Simulation summary

formula & space group & system & method & remark & mean strain normal to the load axis [%] \\
\hline
CoNi₄ & R3̄m & +1.2% strain applied along the [0001] axis & GGA-PBEsol & - & -0.249 \\
In6TeSe2S3 & P3m1 & -2% uniaxial strain along [11-20] & HSE06+D3 & - & 0.442 \\
FeZnPb₂O₆ & R3 & +1.5% strain applied along the [0001] axis & r2SCAN meta-GGA & - & -0.387 \\
ordered ZnS₀.₆Se₀.₄ & R3m & -1.5% strain applied along the [0001] axis & r2SCAN meta-GGA & - & 0.362 \\
CaMgSb & I4/mmm & -3% strain applied along the [001] axis & r2SCAN meta-GGA & - & 0.449 \\
ScInN2 & P3m1 & -1.2% uniaxial strain along [0001] & r2SCAN meta-GGA & - & 0.396 \\
NaCdF₃ & R3c & -2% strain applied along the [112̄0] axis & HSE06 hybrid DFT & - & 0.790 \\
Nb₂WSi₃C₆ & P3m1 & +2% strain applied along the [11̄00] axis & r2SCAN meta-GGA & - & -0.475 \\
Ba₂ZrS₂Te₂ & I4/mmm & -1.5% strain applied along the [001] axis & HSE06 hybrid DFT & - & 0.199 \\
KMnF3 & I4/mcm & +1.5% uniaxial strain along [001] & GGA-PBEsol & not the ground state & -0.525 \\
V2PdAuS4 & P312 & -0.5% uniaxial strain along [0001] & r2SCAN meta-GGA & - & 0.162 \\
ordered InAl₀.₅Ga₀.₅Se₃ & R3m & -1.5% strain applied along the [112̄0] axis & r²SCAN+D3(BJ) & - & 0.365 \\
1T-HfS₂ & P3̄m1 & -1% strain applied along the [0001] axis & HSE06+D3 & - & 0.028 \\
Pt₃SSe₅ & P31m & +1.5% strain applied along the [112̄0] axis & r²SCAN+D3(BJ) & - & -0.806 \\
CrRuFe2 & P4/mmm & +1.6% uniaxial strain along [110] & GGA-PBEsol & doubtful & -0.361 \\
CuInTe₂ & I4̄2d & -2.25% strain applied along the [001] axis & HSE06 hybrid DFT & - & 0.858 \\